* Sr3Cr2O6 (space group I4/mmm, No. 139): r²SCAN+U calculated band gap 0.48 eV
* Zr3Pd4Sb4 (space group P-43m, No. 215): HSE06 with spin-orbit coupling calculated band gap 0.91 eV
* Ca3Sn2O7 (space group Cmcm, No. 63): G0W0 with spin-orbit coupling calculated band gap 4.88 eV
* RbLiHgS2 (space group I-4m2, No. 119): DD-RSH-CAM with spin-orbit coupling calculated band gap 2.76 eV
* ScAu2 (space group I4/mmm, No. 139): DFT (r2SCAN) calculated band gap 0.00 eV
* BaMo4Sb2O16 (space group C2/c): hybrid DFT (HSE06) calculated band gap 3.52 eV
* SrGa2Se4 (space group Cccm, No. 66): DFT (r2SCAN) calculated band gap 2.25 eV
* MgZn3Se4 (space group I-42m, No. 121): hybrid DFT (HSE06) calculated band gap 2.62 eV